DFT results

crystal	system	method	remark	Hf 4f7/2 XPS chemical shift relative to hafnium bonded to 3 N and 5 C in gaseous cyclopentadienyl tris(dimethylamino)hafnium [eV]	initial-state part of the Hf 4f7/2 shift (relative to Hf bonded to 3 N and 5 C in gaseous HfCp(NMe2)3) [eV]	final-state (screening) part of the Hf 4f7/2 shift (relative to Hf bonded to 3 N and 5 C in gaseous HfCp(NMe2)3) [eV]
OH-terminated m-HfO2(-111) (terminal OH: 2.3 nm⁻², bridging OH: 2.3 nm⁻²)	Hf atom (in C9H17HfN2O3; bonded to 2 N and 3 C, and to 2 O of the surface) of the adsorbed product of the step O-Hf(C5H5)(NMe2)2* + O3 → O-Hf(NMe2)2(C5H5O3)* (earlier: HfCp(NMe2)3 binds at O-H and loses NMe2 as HNMe2), θ = 0.76 nm⁻²	r²SCAN ΔSCF on r²SCAN+rVV10 geometries	not checked against measurements; the product may have lower forms; less sure for a transition metal in a compound	0.31	1.24	-0.93